With r2SCAN meta-GGA, we obtain for CrFeNi<sub>2</sub> in No. 123 an atomic volume of 11.4 Å³/atom.

Calculations on Cs<sub>2</sub>TlGaO<sub>4</sub> in No. 82 with r2SCAN meta-GGA yield an atomic volume of 19.9 Å³/atom.